Computed values

gaseous BCl2(OSiH3), name: dichloro(siloxy)borane by ωB97M-V without VV10//ωB97X-D3(BJ) => μ 1.70 D
gaseous MoO2(N(CH3)2)I by ωB97X-D3(BJ) => dipole moment μ 4.99 D
gaseous MoO2(NH2)Br by ωB97X-D3(BJ) => dipole moment μ 3.85 D
isolated neutral Ru–Cd atom pair, μ < 0 if Cd is δ−, lowest-energy electronic solution found by scalar-relativistic r²SCAN => dipole moment μ at an interatomic distance of 0.8 Å -1.21 D, dipole moment μ at an interatomic distance of 0.9 Å -1.60 D, dipole moment μ at an interatomic distance of 1 Å -2.23 D, dipole moment μ at an interatomic distance of 1.1 Å -2.30 D, dipole moment μ at an interatomic distance of 1.2 Å -4.44 D, dipole moment μ at an interatomic distance of 1.3 Å -3.88 D